## KNa₂AgO₂ in I4mm
PBEsol results
remark: doubtful
hole effective mass (harmonic mean over directions): 1.998 m₀

## InGa3Se3S in P3m1
PBE results
hole effective mass (harmonic mean over directions): 0.202 m₀

## ZnSiO₃ in Cm, [001] axis strained by +2%, remaining dimensions unchanged
PBEsol results
remark: doubtful
hole effective mass (harmonic mean over directions): 1.443 m₀

## AuScO₂ in P6₃/mmc, (0001) in-plane biaxial strain of +3%, no out-of-plane cell relaxation
PBEsol results
hole effective mass (harmonic mean over directions): 0.735 m₀
E_strained − E_unstrained: 19.71 meV per atom
average of the two in-plane principal stresses (tension taken as positive): 7.495 GPa

## Mn₂HfSnO₆ in R3
PBE results
remark: doubtful
hole effective mass (harmonic mean over directions): 3.889 m₀

## VNbO₅ in Pm
PBE results
hole effective mass (harmonic mean over directions): 2.058 m₀

## LiHTe in Pmc2₁
PBE+D3(BJ) results
hole effective mass (harmonic mean over directions): 0.573 m₀

## ZrPtS₄ in P2/m
vdW-DF2 results
hole effective mass (harmonic mean over directions): 0.638 m₀

## ordered YSc₀.₅In₀.₅N₂ in R3m
LDA results
hole effective mass (harmonic mean over directions): 0.426 m₀

## SrHfTa₂O₈ in Cm, +1.5% equibiaxial strain in (001)
PBEsol results
remark: doubtful
hole effective mass (harmonic mean over directions): 3.528 m₀

## MgZn₆O₇ in C2/m
r2SCAN results
remark: doubtful
hole effective mass (harmonic mean over directions): 0.889 m₀

## Ca₂GaTaO₆ in I4/m
PBEsol results
remark: doubtful
hole effective mass (harmonic mean over directions): 2.279 m₀

## GaAl5Sb6 in Cm
r2SCAN results
hole effective mass (harmonic mean over directions): 0.174 m₀

## ordered AlAs₀.₁₂₅P₀.₃₇₅Sb₀.₅ in R3m
PBEsol results
hole effective mass (harmonic mean over directions): 0.219 m₀

## ordered W₀.₅Mo₀.₅Se₂ in P-6m2, +1% equibiaxial strain in (0001)
rev-vdW-DF2 results
hole effective mass (harmonic mean over directions): 0.889 m₀
E_strained − E_unstrained: 2.627 meV per atom
average of the two in-plane principal stresses (tension taken as positive): 2.112 GPa

## In3AlN4 in Pc
r2SCAN results
hole effective mass (harmonic mean over directions): 0.368 m₀